Calculated properties

compound & symmetry & system & observed & method & remark & magnetic moment [μB per atom] \\
\hline
wurtzite-stannite Cu$_{2}$MnSiSe$_{4}$ & - & - & - & DFT-HSE06 & - & 0.62 \\
bismuth manganite & R3 & - & BiMnO3 (monoclinic perovskite, C2/c): saturation moment per atom = 0.72 μB & r2SCAN+rVV10 & not the ground state & 0.20 \\
TiVO$_{4}$ & Pmc2$_{1}$ & biaxial ε$_{∥}$ = +1.5%, (001) plane & - & DFT-PBEsol & - & 0.16 \\
TaCr2Ga & P4/mmm & - & - & DFT-r2SCAN & - & 0.96 \\